First-principles data

| compound | symmetry | case | theory | remark | total spin moment ms of the cell [Bohr magnetons] | largest local spin magnetic moment μ_spin [Bohr magnetons] |
|---|---|---|---|---|---|---|
| monoclinic Mn2GeBr6 | C2/m | Cu incorporated on the Mn sublattice (CuMn), 1 in every 8 substituted | LDA | doubtful: the moment doesn't fit the electron count, so bands are partly filled on this k-mesh | 35.81 | 4.755 |